According to PBEsol, fcc Ir symmetric tilt Σ5 (210)/[001] GB with Sn solute (0.83 nm² per solute atom) (remark: the same calculation in r2SCAN missed its lab check) has a minimum segregation energy over all sites, relative to a substitutional site in bulk Ir (negative if bound) of -1.10 eV.